Crystal, Symmetry, System, Theory, Result
nickel metavanadate, C2/c, -, r2SCAN+U+rVV10, density 4.02 g/cm³; energy above competing phases 117 meV/atom
Fe2Ni13O16, C2/m, (110)-oriented surface, DFT-r2SCAN, surface energy 1.51 J/m²
α-cristobalite silicon dioxide, P4_12_12, O self-interstitial, DFT-r2SCAN, binding energy of one added O atom -1.67 eV; volume that one added O atom takes up 34.2 Å³; change of the cell's net moment with one O atom added 0.00 μB
AlGaP2, R3m, (11-20)-oriented surface, DFT-r2SCAN, surface energy 0.98 J/m²